Sn2Cu2Y (P4/nmm, #129), +1% biaxial strain in the (001) plane by DFT (r2SCAN) -> average volume per atom 20 Å³ per atom